Calculated properties

amorphous Y2O3, reaction Y-O + H2 → Y-H + H-O of one molecule with one Y-O bond, at one 2.29 Å bond picked for a low transition state, with the attacked Y bonded to 6 O, and the leaving O to 3 Y at angles of 104° and 151° to the bond, in the product / r²SCAN+rVV10 (remark: a learned potential made the glass; other bonds change too; the attacked bond doesn't fully break) / Y–O distance (attacked atom to leaving atom) 2.51 Å / d(Y–H) between the attacked atom and the attacking atom from the molecule 2.36 Å / internuclear distance r between the attacking and transferred H atoms of the molecule 1.45 Å / separation between the departing oxygen and the hydrogen being transferred 1.00 Å